Calculated properties

Q: What does LAK on r2SCAN geometries give for an O atom (neighbours Zn at 1.95 Å (which has 4 O), Zn at 1.96 Å (4 O), In at 2.07 Å (4 O); 2.32 Å from the defect) at an O vacancy (charge +1; the missing O was bonded to 1 In, 1 Ga and 2 Zn; nearest metals Ga at 1.8 Å, Zn at 1.9 Å, In at 2.5 Å, Zn at 2.8 Å and Ga at 3.6 Å) in non-crystalline InGaZnO4 formed by cooling at 3 kelvin per picosecond (remark: a learned potential made the glass; it may ionize in a larger cell; this form is never the stable one in HSE06)?
A: The atomic s spin population ρs in the PAW sphere is 0.009 electrons and the atomic p spin population (PAW sphere) is 0.067 electrons.